Crystal, Symmetry, System, Method, n at 589 nm (for ħω < direct E_g), Double refraction at 589 nm (if that is longer than the direct-gap wavelength)
ZrTiTa4O8N4, P-1, "gap: own, wavelength: 589, thickness: 500", "r²SCAN with independent particles and r²SCANh's gap, at 589 nm", 2.68, 0.140